| crystal | case | theory | remark | impurity-induced excess boundary resistance (resistance × area) [fΩ m²] | RA product [fΩ m²] | mean electron reflection probability [%] | conductance per area from the Landauer formula [×10¹⁵ S/m²] |
|---|---|---|---|---|---|---|---|
| Al at the Σ5 (310)[001] symmetric tilt grain boundary in bcc W | substitutional solute on the W site, 3.15 atoms nm⁻² | PBEsol + SOC + Landauer transport | the same calculation in r2SCAN missed its lab check on pure metals' clean boundaries; may not be converged | 0.45 | 1.69 | 57.7 | 0.3411 |